Simulation summary

| crystal | space group | system | functional | density of states within about 0.2 eV of the Fermi level [states/eV per atom] | energy relative to the unstrained cell [meV/atom] | mean in-plane stress, positive in tension [GPa] |
|---|---|---|---|---|---|---|
| Si4GeCSn2 | Cm | +0.75% biaxial strain in the (001) plane | LDA | 0.090 | 1.127 | 1.227 |